{"compound": "AlN (aluminum nitride)", "system": "(Mg_Al + Y_Al) complex, charge +1, spin 1, about C1 symmetry, nucleus: Mg with 4 N at 1.96 to 2.11 Å, part of the defect, 2.1 Å from the atom with the most spin", "method": "r2SCAN on HSE06 geometries", "remark": "the isotropic part lacks core polarization", "isotropic ²⁵Mg hyperfine coupling a [MHz]": 3.88, "axial ²⁵Mg hyperfine coupling b (A∥ = a + 2b) [MHz]": -1.21}
{"compound": "MgO (magnesium oxide)", "system": "(N_O + Na_Mg) complex, charge 0, spin 1, about C2v symmetry, nucleus: Mg with 5 O at 1.99 to 2.09 Å and 1 N at 2.19 Å, 2.19 Å from the atom with the most spin", "method": "PBEsol on HSE06 geometries", "remark": "the isotropic part lacks core polarization", "isotropic ²⁵Mg hyperfine coupling a [MHz]": 0.30, "axial ²⁵Mg hyperfine coupling b (A∥ = a + 2b) [MHz]": -0.82}